{"formula": "GaB2N2P", "sg": "P3m1", "xc": "DFT (PBE)", "bulk modulus [GPa]": 194}
{"formula": "Ga2AlSb3", "sg": "Imm2", "xc": "HSE06@PBE", "theoretical smallest direct gap [eV]": 1.144}
{"formula": "Cs2CdSeSO6", "sg": "R3m", "case": "at 3 GPa", "xc": "r2SCAN meta-GGA", "theoretical band gap [eV]": 4.11}
{"formula": "Nb3AlC2", "sg": "P63/mmc", "xc": "r2SCAN meta-GGA", "density of states within about 0.4 eV of the Fermi level [states/eV per atom]": 0.282}
{"formula": "Ga4InN5", "sg": "R-3m", "xc": "DFT (PBEsol)", "volume [Å³ per atom]": 10.0}
{"formula": "PbSnBi2", "sg": "R3m", "xc": "DFT (PBEsol)", "remark": "doubtful: the k-mesh, or the interpolation on it, may be too coarse", "density of states within about 0.2 eV of the Fermi level [states/eV per atom]": 0.532, "mean Fermi velocity [10⁵ m/s]": 10.08}
{"formula": "IrRu2NiGe2", "sg": "P-4m2", "xc": "SevenNet-l3i5 (machine-learned potential)", "lowest optical phonon at the zone centre (negative if imaginary) [cm⁻¹]": 64.79}
{"formula": "monoclinic NaOH", "sg": "P21/m", "case": "+2% biaxial strain in the (001) plane", "xc": "r2SCAN meta-GGA", "electron effective mass [electron masses]": 0.50}
{"formula": "CaSi2", "sg": "P4132", "xc": "r2SCAN meta-GGA", "theoretical band gap [eV]": 0.00, "experiment": "CaSi2 (Cc type, tetragonal): band gap 0 eV (a metal, no gap)"}
{"formula": "MgNi3O4", "sg": "R-3m", "xc": "DFT (PBEsol)", "lattice constant a [Å]": 5.854, "lattice constant c [Å]": 7.145, "density [g/cm³]": 6.212, "mean distance to the nearest neighbour [Å]": 2.067, "shortest distance from Mg to its first shell of neighbours [Å]": 2.067, "longest distance from Mg to its first shell of neighbours [Å]": 2.067}
{"formula": "In3Ge2", "sg": "R-3m", "xc": "r2SCAN meta-GGA", "remark": "doubtful: it includes the strain energy of another functional's geometry", "formation energy [eV per atom]": 0.29}
{"formula": "CuWMoAl", "sg": "F-43m", "xc": "DFT (PBE)", "formation energy [eV per atom]": 0.17}
{"formula": "TiW2ZrSi4", "sg": "Pmm2", "xc": "MS2", "density of states within about 0.2 eV of the Fermi level [states/eV per atom]": 0.435}
{"formula": "LiVF5", "sg": "C2/c", "case": "moments aligned ferromagnetically", "xc": "PBE0", "magnetic moment [μB per atom]": 0.14}
{"formula": "tetragonal Sr2MgWO6", "case": "-1% uniaxial deformation along [001]", "xc": "DFT-LDA", "energy relative to the unstrained cell [meV/atom]": 0.907, "uniaxial stress, positive in tension [GPa]": -2.304}
{"formula": "rock-salt ZrN", "xc": "DFT (PBE)", "density of states within about 0.2 eV of the Fermi level [states/eV per atom]": 0.327, "mean Fermi velocity [10⁵ m/s]": 10.32}
{"formula": "Sn3Si7", "sg": "I-4m2", "case": "+0.75% uniaxial deformation along [001]", "xc": "r2SCAN meta-GGA", "volume [Å³ per atom]": 24.1}
{"formula": "V6GaSi", "sg": "Pm-3", "case": "+3% equibiaxial strain in (001)", "xc": "AM05", "magnetic moment [μB per atom]": 0.00}
{"formula": "Na4PbCTe", "sg": "R3m", "xc": "PBEsol+D3(BJ)", "remark": "doubtful: it includes the strain energy of another functional's geometry", "formation energy [eV per atom]": 0.23}
{"formula": "Pt4GeSi3", "sg": "Pm", "case": "-0.5% biaxial strain in the (010) plane", "xc": "DFT (PBEsol)", "volume [Å³ per atom]": 15.2}
{"formula": "ScInN2", "sg": "R-3m", "case": "+2.4% equibiaxial strain in (0001)", "xc": "DFT (PBEsol)", "strain normal to the (0001) plane [%]": -1.357}
{"formula": "In3GaSe4", "sg": "P3m1", "case": "-2% equibiaxial strain in (0001)", "xc": "PET-OMAD-S+D3(BJ) (machine-learned potential)", "volume [Å³ per atom]": 25.6}
{"formula": "Si2GeO6", "sg": "C222", "case": "+2% biaxial strain in the (010) plane, other dimensions held", "xc": "PET-MAD-S 1.6 (machine-learned potential)", "energy relative to the unstrained cell [meV/atom]": 10.56, "mean in-plane stress, positive in tension [GPa]": 5.606}
{"formula": "AgYTe2", "sg": "P4/mmm", "case": "under 1 GPa pressure", "xc": "PET-OMat-S (machine-learned potential)", "volume [Å³ per atom]": 28.3}